Simulation summary

1. •Si≡C3 center with F added close to the SiO2/4H-SiC{0001} interface, distance from interface 1 0.8 Å, within 4H-SiC, (0001) Si-face in contact with SiO2: HSE (remark: one site in one model; the site was built around H, so may be tight; a lower structure may be missing; not checked against measurements) binding energy (positive if bound) relative to interstitial F 7.3 Å into the 4H-SiC (Fermi level at the VBM of 4H-SiC) 3.91 eV, binding energy (positive if bound) relative to interstitial F 7.3 Å into the 4H-SiC (Fermi level at mid-gap of 4H-SiC) 6.11 eV, binding energy (positive if bound) relative to interstitial F 7.3 Å into the 4H-SiC (Fermi level at the CBM of 4H-SiC) 4.61 eV